{"compound": "product complex for the gas-phase ligand-exchange reaction NbCl5 + Ga(CH3)3 → Nb(CH3)Cl4 + Ga(CH3)2Cl", "system": "singlet", "method": "ωB97X-D3(BJ)", "r_Ga–Cl (bond formed during the reaction) [Å]": 2.36, "Ga-Cl Mayer bond order (bond formed by the reaction)": 0.51}